Calculated properties

crystal & symmetry & case & method & remark & strong-absorption edge at α = 10 × 10⁴ cm⁻¹ [eV] & 589 nm reflectivity [%] & refractive index at 589 nm & extinction coefficient κ (λ = 589 nm) & refractive index at 193 nm & extinction coefficient κ (λ = 193 nm) \\
\hline
SrPbSn$_2$O$_6$ & I$\bar{4}$2m, No. 121 & - & LAK & - & 4.315 & 13.46 & 2.159 & 0.000 & 2.108 & 1.002 \\
Na$_2$AlH$_5$ & P4/mmm, No. 123 & ε$_{biax}$ = +1.2% in the (110) plane & DD-PBE0 & - & 7.246 & 5.561 & 1.617 & 0.000 & 2.002 & 0.021 \\
ScSeCl & Pmmn, No. 59 & - & r²SCAN+D3(BJ) & - & 2.722 & 23.93 & 2.914 & 0.040 & 1.525 & 1.314 \\
MgSb$_4$O$_8$ & P$\bar{1}$, No. 2 & using the MgBi$_4$O$_8$ cell parameters & r²SCANh & - & 3.153 & 17.54 & 2.442 & 0.000 & 2.099 & 1.349 \\
Ag$_2$CaSiS$_4$ & Pmn2$_1$, No. 31 & - & TASK & - & 4.302 & 14.36 & 2.220 & 0.000 & 2.169 & 1.156 \\
ScCl$_3$ & Pmmn, No. 59 & using the YCl$_3$ cell parameters & optPBE-vdW & - & 3.487 & 12.85 & 2.117 & 0.000 & 1.215 & 1.040 \\
AgGaSeSO$_8$ & C2/m, No. 12 & C2/m configuration, 0% heteroatomic pairs & DFT-r2SCAN & - & 5.140 & 8.768 & 1.841 & 0.000 & 2.019 & 0.392 \\
ordered In$_{0.75}$Al$_{0.25}$P$_{0.5}$Sb$_{0.5}$ & P3m1, No. 156 & ε$_{biax}$ = +1% in the (10$\bar{1}$0) plane & mTASK & doubtful: so small a gap may close between the k-points & 2.532 & 29.15 & 3.325 & 0.258 & 1.694 & 2.361 \\